Zr5NiSb3 in P63/mcm was studied in DFT-LDA, where its density of states within about 0.4 eV of the Fermi level equals 0.689 states/eV per atom.
Within SOGGA, Ge1 La3 S2(11$\bar{2}$0) in P$\bar{3}$m1 (8.5 Å slab) is found to have a work function of 2.9 eV.
Within r2SCAN meta-GGA, the (010) surface of Nb-Mo compound NbMo$_4$ in Fmmm (9.0 Å slab) is found to have a density of states within about 0.2 eV of the Fermi level of 0.831 states/eV per atom.
Within r²SCAN+rVV10, a neutral interstitial hydrogen atom (H$_{i}$) in As1 Cr1 Se1 in P2$_1$3 (24-atom supercell) is found to have a net spin moment of the cell of 23 μB.
Within HSE06+D3(BJ), NbTeS in P2/m is found to have a calculated band gap of 0.0 eV.
Within HSE06 hybrid DFT, the (100) surface of MnTiO3 in Pnma (10.6 Å film) (remark: not the ground state) is found to have an ionization energy of 5.9 eV.
Within HSE06 hybrid DFT, the (010) surface of CaAgGe$_2$ (calcium silver germanide) in P2$_1$/m (4.2 Å slab) (remark: doubtful: it includes the strain energy of another functional's geometry) is found to have a surface energy of 0.8 J/m².
C1 Ge4 Sn1 in I$\bar{4}$m2 was studied in rMS-RPBEl (remark: doubtful: it includes the strain energy of another functional's geometry), where its formation energy equals 0.5 eV per atom.